{"formula": "tetragonal Nb3Au2", "sg": "No. 139", "case": "at the r2SCAN equilibrium geometry", "xc": "HSE06 + Boltzmann transport with a constant mean free path", "remark": "the same calculation in r2SCAN missed its lab check", "apparent carrier concentration from the magnitude of the mean Hall coefficient at 295 K [×10²² cm⁻³]": 5.66, "ratio of Hall mobility to mean free path (in nm) at 295 K [cm2/V·s]": 0.844}
{"formula": "dissociation step *Ti(HCl)(NH2)Cl → *Ti(NH2)Cl + *HCl on the (100) facet of TiN terminated by both N and Ti", "xc": "RPBE//rev-vdW-DF2", "remark": "freeing the products takes more than this barrier; a reactant or product has no intact minimum; further bonds break past the saddle; the top lies below the separated reactants or products", "E_a from the adsorbed reactant [eV]": -0.03}
{"formula": "OH-terminated amorphous Ta2O5 (4.7 OH nm⁻²)", "case": "reaction Ru(tmm)(CO)3 → Ru(tmm)(CO)2* + CO (Ru(tmm)(CO)3 = tricarbonyl(trimethylenemethane)ruthenium) at a full inhibitor layer of ethanol (bound by EtOH + OH* → C2H5O* + H2O; 4.7 per nm²), less one molecule per cell,, 1.27 nm² periodic slab model", "xc": "optB88-vdW//r²SCAN+rVV10", "remark": "not checked against measurements; one patch of a glass that a learned potential made; the slab has a lower form", "reaction energy from the separated reactants to the adsorbed products [eV]": 1.05, "E(separated products) − E(separated reactants) [eV]": 1.19}
{"formula": "a shorted capacitor of polar (Pca21) ZrO2 (001) between CoAl(110) electrodes", "case": "8 cation planes thick, CsCl-type CoAl strained to fit the film, abrupt single-domain model, polarization counted from cubic fluorite", "xc": "RPBE on r²SCAN+rVV10 geometries", "remark": "the same calculation in HSE06 missed its lab check; the electrode is strained by up to 6.5%; sensitive to spin", "electron Schottky barrier height with polarization pointing away from the interface [eV]": 1.08, "electron Schottky barrier height with polarization pointing toward the interface [eV]": 1.81, "φ_Bp at the interface where P points from the electrode into the film [eV]": 2.87, "Φ_p (P pointing toward the interface) [eV]": 2.15}
{"formula": "gas-phase dissociation WF5(NEtMe) → WF4(NEtMe) + F", "xc": "ωB97M-V//ωB97X-D3(BJ)", "remark": "not checked against measurements", "bond dissociation energy D_0 [eV]": 4.36}
{"formula": "the gas-phase dissociation BMe(NEtMe)⁺ → B(NEtMe) + CH3⁺", "xc": "ωB97M-V//ωB97X-D3(BJ)", "remark": "not checked against measurements", "dissociation energy D_0 [eV]": 7.17}
{"formula": "CC(O)O* dissociation into CO2* and C* on Ru(0001)", "xc": "RPBE//rev-vdW-DF2", "E_a from the adsorbed reactant [eV]": 0.49}
{"formula": "AlCl3 adsorbed on bare zinc-blende ZnS(110)", "case": "undissociated, 0.82 molecules/nm²", "xc": "rev-vdW-DF2//r²SCAN+rVV10", "remark": "the same calculation in r2SCAN+rVV10 missed its lab check; counts from the monomer, though the vapour can be largely dimers", "adsorption energy, defined as E(adsorbate/surface) − E(surface) − E(free adsorbate) [eV]": -1.78}
{"formula": "Al(CH3)F on Mo(110)", "xc": "rev-vdW-DF2", "remark": "some starts fell apart, so it may be short-lived", "shortest Al-Mo distance (adsorbate Al, surface Mo) [angstrom]": 2.65, "shortest F-Mo distance (adsorbate F, surface Mo) [angstrom]": 2.24, "Al–C bond length in the adsorbate [angstrom]": 1.96, "C–H bond length in the adsorbate [angstrom]": 1.10, "Al–F bond length in the adsorbate [angstrom]": 1.78}
{"formula": "cubic BN (boron nitride)", "sg": "No. 216", "case": "O interstitial (O_i), q = +1, 1 unpaired spin, defect density 1e20 cm⁻³, without phonon-carrier scattering", "xc": "PBEsol (partly with r²SCAN force constants) + T-matrix and Boltzmann transport", "remark": "the same calculation in r2SCAN missed its lab check on dopants that give free carriers; the defect's scattering is probably a little low; leaves out scattering by the defect's spin or reorientation; from a small supercell, whose images affect the defect strongly", "phonon thermal conductivity at 200 K [W m-1 K-1]": 869, "phonon thermal conductivity at 400 K [W m-1 K-1]": 355, "phonon thermal conductivity at 600 K [W m-1 K-1]": 280}
{"formula": "gas-phase ion-pair formation e⁻ + SnF4(OMe2) → SnF4⁻ + Me2O⁺ + e⁻", "xc": "B2GP-PLYP-D3(BJ)//ωB97X-D3(BJ)", "remark": "not checked against measurements", "0 K thermochemical threshold energy [eV]": 8.30}
{"formula": "the gas-phase ion-pair formation e⁻ + IrOBr3 → IrOBr2⁺ + Br⁻ + e⁻", "xc": "B2GP-PLYP-D3(BJ)//ωB97X-D3(BJ)", "remark": "not checked against measurements", "0 K thermochemical threshold energy [eV]": 7.74}
{"formula": "amorphous ZrO2", "case": "one Kr atom, at one cell's bottleneck, in a ring of 5 Zr and 5 O atoms, centred 1.78 Å from the nearest atom of the undisturbed glass, closest contact Kr to O 2.50 Å", "xc": "PBE0-D3(BJ) on r²SCAN+rVV10 geometries", "remark": "not checked against measurements; a learned potential made the glass; bonds of the glass change; a lower path may be missing", "energy barrier for permeation from the gas phase to the highest saddle point on the most favourable path through the glass [eV]": 6.33, "bottleneck energy of the easiest diffusion path through the glass, relative to the most stable site [eV]": 4.57}
{"formula": "the reactant complex of the gas-phase abstraction Pt(MeCp)(CH3)3 + NH2 → Pt(cyclo[C(CH2)CHCHCHCH])(CH3)3 + NH3", "case": "doublet", "xc": "ωB97X-D3(BJ)", "S − S(separated reactants) at 298 K and 1 bar [J/(mol K)]": -124.5, "Hirshfeld fragment charge (first reactant) [e]": 0.00, "total spin population on the atoms of the first reactant": 0.02}
{"formula": "Cl-passivated Si(001)-(2×1) with rebonded SB step edges", "case": "reaction SiH4(g) + Cl* → H* + SiH3Cl(g) (exchange with a surface group; the two bonds swap partners) at a surface Si atom that is rebonded to a step, 4.73 nm² simulation cell", "xc": "r²SCAN+rVV10", "remark": "not checked against measurements", "energy of adsorption before reaction, with negative values for bound states [eV]": -0.26, "E(separated products) − E(separated reactants) [eV]": -0.02, "E(adsorbed products) − E(separated reactants), before desorption [eV]": -0.07, "energy required to desorb the gaseous product [eV]": 0.05}
{"formula": "one Cu atom adsorbed on two Nb monolayers grown pseudomorphically on W(110)", "xc": "transition-state theory on RPBE with r²SCAN+rVV10's prefactor", "remark": "not checked against measurements; the added element's arrangement is assumed", "site-to-site jump frequency per path along the easiest direction at 25 °C [s⁻¹]": 1.6e+08, "site-to-site jump frequency per path along the easiest direction at 100 °C [s⁻¹]": 9.6e+08, "site-to-site jump frequency per path along the easiest direction at 250 °C [s⁻¹]": 7.4e+09, "site-to-site jump frequency per path along the easiest direction at 400 °C [s⁻¹]": 2.3e+10}
{"formula": "wurtzite InN", "sg": "P63mc", "case": "Mo on In's site, with chemical potentials relative to the elements of -1.07 eV for Mo and 0 eV for In", "xc": "r²SCAN with HSE06 band edges + a hydrogenic model with r²SCAN's band mass", "remark": "an unsure finite-size correction; not checked against measurements", "E_f(q = +2, E_F = E_VBM) [eV]": -2.38, "E_f(q = +1, E_F = E_VBM) [eV]": -1.72, "E_f(q = 0, E_F = E_VBM) [eV]": -1.05}
{"formula": "gaseous ZrCl(OMe)", "case": "name: chloro(methoxo)zirconium", "xc": "ωB97X-D3(BJ)", "remark": "a ground state's spin is unsure", "vibrational zero-point energy [eV]": 1.158, "minimum harmonic frequency ω_min [cm^-1]": 50, "largest harmonic wavenumber [cm^-1]": 3116}
{"formula": "gaseous TiI", "case": "name: titanium monoiodide", "xc": "binary-encounter-Bethe (BEB) theory on Hartree-Fock orbitals with an ωB97M-V threshold", "remark": "not checked against measurements; Hartree-Fock's electronic state may differ from DFT's", "total electron-impact ionization cross section at 50 eV [Å²]": 10.2, "total electron-impact ionization cross section at 70 eV [Å²]": 9.90, "total electron-impact ionization cross section at 100 eV [Å²]": 9.01, "total electron-impact ionization cross section at 200 eV [Å²]": 6.62, "total electron-impact ionization cross section at 500 eV [Å²]": 3.71, "total electron-impact ionization cross section at 1000 eV [Å²]": 2.21}
{"formula": "fluorinated (010)-oriented beta-phase Ga2O3, fluorine areal density 11.6×10¹⁴ cm⁻²", "case": "reaction Ga(NMe2)* + 2 F* → Ga vacancy + GaF2(NMe2)(g) at a top Ga atom (originally bonded to 3 F and 2 O), in-plane supercell area: 1.37 nm2", "xc": "RPBE//r²SCAN+rVV10", "remark": "not checked against measurements; the surface is metastable, as it has a lower form", "desorption energy (E_des) of the etch product [eV]": 2.51}
{"formula": "hydroxyl-terminated α-Al2O3(0001) (15.3 μ-OH/nm²)", "case": "band of the O-H stretch of hydrogen-bonded OH bonded to two Al and Mo (the higher in wavenumber of 2 such; one mode per cell) at the reacting site after the step O-H* + MoOCl4 → O-MoOCl3* + HCl, slab model with a cell area of 1.4 nm²", "xc": "rev-vdW-DF2", "remark": "not checked against measurements; the product may have lower forms", "integrated IR absorption intensity per cell, polarised along the surface normal [km/mol]": 5.5}
{"formula": "a shorted capacitor of tetragonal (P4mm) BaTiO3 (001) between SrO-ended SrRuO3(001) electrodes", "case": "9 cation planes thick, ending in TiO2, cubic perovskite SrRuO3 strained to fit the film, abrupt single-domain model, polarity named as it started", "xc": "HSE06 band edges on the r²SCAN+rVV10 line-up", "remark": "this method missed its lab check; the film is so thin that its interfaces distort its middle; the film lost most of its polarization as it relaxed", "electron Schottky barrier height with polarization pointing away from the interface [eV]": 1.17, "electron Schottky barrier height with polarization pointing toward the interface [eV]": 1.08, "φ_Bp at the interface where P points from the electrode into the film [eV]": 2.12, "Φ_p (P pointing toward the interface) [eV]": 2.20}
{"formula": "[Pb(NH3)2(H2O)2]²⁺(aq) ⇌ [Pb(NH3)2(OH)(H2O)]⁺(aq) + H⁺(aq)", "xc": "PBE0-D3(BJ)/SMD//B3LYP-D4 with no outer waters and a literature proton hydration energy", "remark": "the same calculation in ωB97M-V/SMD missed its lab check; the method's mean absolute error on like measurements is 4.1 log units", "pK_a at 25 °C": 9.4}
{"formula": "α-cristobalite SiO2(101) with 4.9 single silanols per nm²", "case": "reaction O-SiPh(OMe)2* + H2O → O-Si(OH)(OMe)2* + C6H6 (co-reactant's ligand exchange; following O-H* + SiPh(OMe)3 → O-SiPh(OMe)2* + MeOH; the grafted Si is bonded to one O of the surface), 1.63 nm² cell", "xc": "transition-state theory on ωB97M-V//r²SCAN+rVV10 with a CCSD(T) cluster correction", "remark": "r2SCAN+rVV10 missed its lab check on barriers", "log10 of the rate coefficient in s⁻¹ for crossing the barrier out of the adsorbed state at 300 °C": -7.4, "log10 of the rate coefficient in s⁻¹ for crossing the barrier out of the adsorbed state at 400 °C": -4.4}